Simulation summary

| Formula | Case | Method | Remark | Result |
|---|---|---|---|---|
| w-ZnO(0001) parallel-plate capacitor (MoSi2(110) plates, shorted, V = 0) | 8 cation-layer film, strained tetragonal MoSi2 commensurate with the film, abrupt interfaces, one polarization domain | r2SCAN+rVV10 | the same calculation in HSE06 missed its lab check; the electrode is strained by up to 5.6%; carriers spilled into the film in r2SCAN+rVV10, so barriers and fields reflect a pinned band edge, not the interface | Φn (P pointing away from the interface) -0.76 eV; electron Schottky barrier height with polarization pointing toward the interface 0.16 eV; p-type Schottky barrier with polarisation pointing away from the interface 1.94 eV; hole Schottky barrier height with polarization pointing toward the interface 1.03 eV |
| amorphous In-Ga-Zn-O (In:Ga:Zn = 10:1:1) | Zn atom (neighbours O at 1.89, 1.95, 1.96 and 1.96 Å; nearest metal In at 2.91 Å), no defects, quench #6 | LAK ΔSCF on r2SCAN geometries | not checked against measurements; a learned potential made the glass | Zn 2p XPS binding energy shift vs. the mean over Zn atoms in the defect-free film -0.59 eV |
| gaseous Mo(NMe2)3 | name: tris(dimethylamido)molybdenum | binary-encounter-Bethe (BEB) theory on G0W0 levels//ωB97X-D3(BJ) | not checked against measurements | electron-impact ionization rate constant (Maxwellian EEDF, Te = 2 eV) 2.1e-15 m³/s; electron-impact ionization rate constant (Maxwellian EEDF, Te = 3 eV) 1.2e-14 m³/s; electron-impact ionization rate constant (Maxwellian EEDF, Te = 5 eV) 5.9e-14 m³/s; electron-impact ionization rate constant (Maxwellian EEDF, Te = 10 eV) 2.6e-13 m³/s |
| amorphous In-Ga-Zn oxide (In:Ga:Zn = 1:3:2) | Zn atom (bonded to 4 O; 3.59 Å from the defect) at interstitial H (charge +1; as a hydroxyl; nearest metals Ga at 2.4 Å, Zn at 2.6 Å, Ga at 2.7 Å, Ga at 2.9 Å and Zn at 3.0 Å) | LAK on r2SCAN geometries | such values missed their lab check; a learned potential made the glass | ⁶⁷Zn quadrupole coupling C_Q (eQV_zz/h) -23.4 MHz |